Computed values

non-crystalline In-Zn oxide of metal composition In:Zn = 2:1, In atom (bonded to 5 O at 2.08 to 2.26 Å), sample 4, generated by quenching, no defect introduced; r²SCAN with semicore states (remark: such values missed their lab check, which had only other elements; a learned potential made the glass); indium-115 quadrupolar coupling C_Q 186 MHz
amorphous InGaZnO_x (In/Ga/Zn molar ratio 3/2/1), In atom (bonded to 6 O; 3.82 Å from the defect) at an O vacancy (charge +2; the missing O was bonded to 3 In and 1 Zn; nearest metals In at 2.3 Å, In at 2.3 Å, Zn at 2.5 Å, In at 2.5 Å and Ga at 3.4 Å); LAK on r²SCAN geometries (remark: such values missed their lab check, which had only other elements; a learned potential made the glass; includes a lasting rearrangement of the glass); indium-115 quadrupolar coupling C_Q -103 MHz
a-In$_{2}$O$_{3}$, In atom (bonded to 6 O; 2.69 Å from the defect) at interstitial H (charge -1; as a hydroxyl; nearest metals In at 2.6 Å, In at 2.7 Å, In at 2.8 Å, In at 3.5 Å and In at 3.6 Å); r2SCAN meta-GGA (remark: such values missed their lab check, which had only other elements; a learned potential made the glass; the structure isn't a minimum in HSE06; it may ionize in a larger cell; metals trap two of the electrons, and in HSE06 such forms are almost never as stable as charge +1; includes a lasting rearrangement of the glass; the sign means little, as η is near 1); indium-115 quadrupolar coupling C_Q 154 MHz; asymmetry parameter η of the electric field gradient tensor 0.94
amorphous In-Ga-Zn oxide (In:Ga:Zn = 2:3:1), In atom (bonded to 5 O; to 6 O without the defect; 2.48 Å from the defect) at an O vacancy (charge 0; the missing O was bonded to 2 In and 2 Ga; nearest metals Ga at 1.6 Å, In at 1.8 Å, In at 2.5 Å, Ga at 2.8 Å and Zn at 2.9 Å); HSE06 on r²SCAN geometries (remark: such values missed their lab check, which had only other elements; a learned potential made the glass); indium-115 quadrupolar coupling C_Q 274 MHz
amorphous InGaZnO_x (In/Ga/Zn molar ratio 3/1/2), In atom (bonded to 5 O and 1 H; to 6 O without the defect; 2.02 Å from the defect) at an O vacancy holding two H (charge 0; as two H on metals; the missing O was bonded to 2 In, 1 Ga and 1 Zn; nearest metals In at 2.0 Å, In at 2.2 Å, Ga at 2.3 Å, Zn at 2.8 Å and Ga at 3.3 Å); HSE06 on r²SCAN geometries (remark: such values missed their lab check, which had only other elements; a learned potential made the glass; includes a lasting rearrangement of the glass; the sign means little, as η is near 1); indium-115 quadrupolar coupling C_Q -193 MHz
amorphous In-Ga-Zn oxide (In:Ga:Zn = 5:1:6), In atom (bonded to 5 O; to 6 O without the defect; 2.54 Å from the defect) at an O vacancy holding one H (charge +1; as H on metal; the missing O was bonded to 3 In; nearest metals In at 2.1 Å, In at 2.3 Å, In at 2.5 Å, Zn at 3.4 Å and In at 3.5 Å); r2SCAN meta-GGA (remark: such values missed their lab check, which had only other elements; a learned potential made the glass); indium-115 quadrupolar coupling C_Q 305 MHz; asymmetry parameter η of the electric field gradient tensor 0.65
amorphous InGaZnO_x (In/Ga/Zn molar ratio 2/1/2), In atom (bonded to 5 O at 2.06 to 2.23 Å), sample 5, generated by quenching, no defect introduced; LAK on r²SCAN geometries (remark: such values missed their lab check, which had only other elements; a learned potential made the glass); indium-115 quadrupolar coupling C_Q 271 MHz
non-crystalline In-Zn oxide of metal composition In:Zn = 1:2, In atom (bonded to 6 O; 3.95 Å from the defect) at an O vacancy (charge +2; the missing O was bonded to 2 In and 2 Zn; nearest metals In at 2.2 Å, Zn at 2.2 Å, In at 2.3 Å, Zn at 2.8 Å and Zn at 3.4 Å); HSE06 on r²SCAN geometries (remark: such values missed their lab check, which had only other elements; a learned potential made the glass); indium-115 quadrupolar coupling C_Q 357 MHz
non-crystalline In-Ga oxide of metal composition In:Ga = 1:1, In atom (bonded to 5 O; 2.67 Å from the defect) at an O vacancy holding one H (charge -1; as H on metal; the missing O was bonded to 2 In and 2 Ga; nearest metals Ga at 2.3 Å, In at 2.3 Å, Ga at 2.5 Å, In at 2.7 Å and Ga at 2.8 Å); HSE06 on r²SCAN geometries (remark: such values missed their lab check, which had only other elements; a learned potential made the glass; it may ionize in a larger cell; metals trap two of the electrons, and in HSE06 such forms are almost never as stable as charge +1); indium-115 quadrupolar coupling C_Q 335 MHz
amorphous In-Ga-Zn oxide (In:Ga:Zn = 4:2:3), In atom (bonded to 6 O; 3.79 Å from the defect) at an O vacancy holding one H (charge -1; as H on metal; the missing O was bonded to 1 In, 1 Ga and 2 Zn; nearest metals Zn at 1.6 Å, Ga at 1.7 Å, Zn at 2.0 Å, In at 2.6 Å and Zn at 3.2 Å); r2SCAN meta-GGA (remark: such values missed their lab check, which had only other elements; a learned potential made the glass; it may ionize in a larger cell; metals trap two of the electrons, and in HSE06 such forms are almost never as stable as charge +1); indium-115 quadrupolar coupling C_Q -190 MHz; asymmetry parameter η of the electric field gradient tensor 0.89
amorphous In-Ga oxide (In:Ga = 3:1), In atom (bonded to 5 O; to 6 O without the defect; 2.36 Å from the defect) at an O vacancy holding one H (charge +1; as H on metal; the missing O was bonded to 4 In; nearest metals In at 2.2 Å, In at 2.3 Å, In at 2.3 Å, In at 2.4 Å and In at 3.6 Å); LAK on r²SCAN geometries (remark: such values missed their lab check, which had only other elements; a learned potential made the glass); indium-115 quadrupolar coupling C_Q -245 MHz
amorphous InGaZnO_x (In/Ga/Zn molar ratio 2/1/1), In atom (bonded to 6 O; 3.16 Å from the defect) at interstitial H (charge -1; as H on metal; nearest metals In at 1.8 Å, Ga at 1.9 Å, Ga at 2.7 Å, Ga at 3.2 Å and In at 3.2 Å); r2SCAN meta-GGA (remark: such values missed their lab check, which had only other elements; a learned potential made the glass; the structure isn't a minimum in HSE06; usually not the lowest form at this charge; includes a lasting rearrangement of the glass); indium-115 quadrupolar coupling C_Q 78 MHz; asymmetry parameter η of the electric field gradient tensor 0.14
amorphous In-Zn oxide (In:Zn = 1:1), In atom (bonded to 5 O at 2.08 to 2.34 Å), defect-free, quenched sample 7; r²SCAN with semicore states (remark: such values missed their lab check, which had only other elements; a learned potential made the glass); indium-115 quadrupolar coupling C_Q -192 MHz
amorphous In-Ga-Zn oxide (In:Ga:Zn = 1:4:1), In atom (bonded to 6 O; 3.43 Å from the defect) at interstitial H (charge -1; as H on metal; nearest metals In at 1.9 Å, Ga at 1.9 Å, Zn at 2.6 Å, Ga at 2.8 Å and Zn at 3.1 Å); HSE06 on r²SCAN geometries (remark: such values missed their lab check, which had only other elements; a learned potential made the glass; usually not the lowest form at this charge; includes a lasting rearrangement of the glass); indium-115 quadrupolar coupling C_Q 99 MHz
amorphous InGaZnO_x (In/Ga/Zn molar ratio 3/1/1), In atom (bonded to 5 O; to 6 O without the defect; 2.48 Å from the defect) at an O vacancy with one H 2.9 Å away (charge -1; as H on metal; the missing O was bonded to 2 In, 1 Ga and 1 Zn; the metals nearest to the vacant site are In at 1.4 Å, Ga at 1.7 Å, In at 2.5 Å, Zn at 2.5 Å and In at 3.6 Å); HSE06 on r²SCAN geometries (remark: such values missed their lab check, which had only other elements; a learned potential made the glass; metals trap two of the electrons, and in HSE06 such forms are almost never as stable as charge +1); indium-115 quadrupolar coupling C_Q -116 MHz
amorphous In-Zn oxide (In:Zn = 5:1), In atom (neighbours O at 2.15, 2.17, 2.21, 2.25 and 2.30 Å; H at 1.88 Å; nearest metal In at 3.07 Å; 1.88 Å from the defect) at an O vacancy holding one H (charge +1; as H on metal; the missing O was bonded to 3 In; nearest metals In at 1.9 Å, In at 2.0 Å, In at 2.1 Å, Zn at 3.5 Å and In at 3.5 Å); HSE06 on r²SCAN geometries (remark: such values missed their lab check, which had only other elements; a learned potential made the glass); indium-115 quadrupolar coupling C_Q -142 MHz; asymmetry parameter η of the electric field gradient tensor 0.35
amorphous In-Ga-Zn oxide (In:Ga:Zn = 5:1:3), In atom (bonded to 5 O; 2.53 Å from the defect) at interstitial H (charge -1; as a hydroxyl; nearest metals In at 2.5 Å, In at 2.6 Å, In at 2.6 Å, Ga at 2.7 Å and Zn at 3.0 Å); HSE06 on r²SCAN geometries (remark: such values missed their lab check, which had only other elements; a learned potential made the glass; it may ionize in a larger cell; metals trap two of the electrons, and in HSE06 such forms are almost never as stable as charge +1); indium-115 quadrupolar coupling C_Q -264 MHz
amorphous InGaZnO_x (In/Ga/Zn molar ratio 4/1/1), In atom (bonded to 6 O; 3.95 Å from the defect) at an O vacancy with one H 2.5 Å away (charge -1; as H on metal; the missing O was bonded to 4 In; the metals nearest to the vacant site are In at 1.9 Å, In at 2.0 Å, In at 2.0 Å, In at 2.4 Å and In at 3.7 Å); LAK on r²SCAN geometries (remark: such values missed their lab check, which had only other elements; a learned potential made the glass; the structure isn't a minimum in HSE06; it may ionize in a larger cell; metals trap two of the electrons, and in HSE06 such forms are almost never as stable as charge +1; includes a lasting rearrangement of the glass); indium-115 quadrupolar coupling C_Q 108 MHz
amorphous In-Zn oxide (In:Zn = 1:3), In atom (bonded to 4 O; to 5 O without the defect; 2.60 Å from the defect) at an O vacancy (charge +2; the missing O was bonded to 1 In and 3 Zn; nearest metals Zn at 2.2 Å, Zn at 2.2 Å, In at 2.6 Å, Zn at 2.6 Å and Zn at 3.5 Å); HSE06 on r²SCAN geometries (remark: such values missed their lab check, which had only other elements; a learned potential made the glass); indium-115 quadrupolar coupling C_Q -310 MHz
amorphous In-Ga oxide (In:Ga = 2:1), In atom (bonded to 5 O; 3.63 Å from the defect) at interstitial H (charge -1; as H on metal; nearest metals In at 1.8 Å, In at 2.0 Å, Ga at 2.7 Å, In at 3.5 Å and In at 3.6 Å); LAK on r²SCAN geometries (remark: such values missed their lab check, which had only other elements; a learned potential made the glass; usually not the lowest form at this charge; includes a lasting rearrangement of the glass; the sign means little, as η is near 1); indium-115 quadrupolar coupling C_Q 262 MHz
amorphous In-Ga-Zn oxide (In:Ga:Zn = 10:1:1), In atom (bonded to 5 O; to 6 O without the defect; 3.97 Å from the defect) at interstitial H (charge -1; as H on metal; nearest metals In at 1.8 Å, In at 2.8 Å, Zn at 2.9 Å, Ga at 3.2 Å and In at 3.2 Å); HSE06 on r²SCAN geometries (remark: such values missed their lab check, which had only other elements; a learned potential made the glass; usually not the lowest form at this charge; includes a lasting rearrangement of the glass); indium-115 quadrupolar coupling C_Q -170 MHz
non-crystalline In-Ga oxide of metal composition In:Ga = 1:2, In atom (bonded to 6 O; to 7 O without the defect; 2.38 Å from the defect) at an O vacancy (charge +2; the missing O was bonded to 2 In and 2 Ga; nearest metals Ga at 2.3 Å, In at 2.4 Å, Ga at 2.4 Å, In at 2.4 Å and Ga at 3.3 Å); r2SCAN meta-GGA (remark: such values missed their lab check, which had only other elements; a learned potential made the glass); indium-115 quadrupolar coupling C_Q 125 MHz; asymmetry parameter η of the electric field gradient tensor 0.43
amorphous InGaZnO_x (In/Ga/Zn molar ratio 2/1/3), In atom (bonded to 6 O; 3.74 Å from the defect) at interstitial H (charge -1; as a hydroxyl; nearest metals Ga at 2.3 Å, In at 2.7 Å, Zn at 2.7 Å, In at 2.9 Å and In at 3.0 Å); HSE06 on r²SCAN geometries (remark: such values missed their lab check, which had only other elements; a learned potential made the glass; the structure isn't a minimum in HSE06; it may ionize in a larger cell; metals trap two of the electrons, and in HSE06 such forms are almost never as stable as charge +1); indium-115 quadrupolar coupling C_Q 223 MHz